First-principles data

compound & symmetry & functional & result \\
\hline
Ga7P4Sb3 & R3m & DFT-PBEsol & elastic constant C44 34.51 GPa; Poisson's ratio (Hill average) 0.263; Vickers hardness (empirical estimate) 5.577 GPa; longitudinal speed of sound in a polycrystal 4.830 km/s; transverse speed of sound in a polycrystal 2.741 km/s; elastic Debye temperature 316.4 K \\
tetragonal CuHg2InSe4 & I-42m & N12 & formation energy -0.28 eV per atom \\
CsRbGeF4Br2 & I-4m2 & DFT-PBEsol & mean electronic relative permittivity 2.370; long-wavelength refractive index (mean over directions) 1.539; birefringence (extraordinary less ordinary index) 0.077 \\
tetragonal Cu2FeI4 & I-42m & DFT-HSE06 & largest spin moment on one atom 3.645 μB \\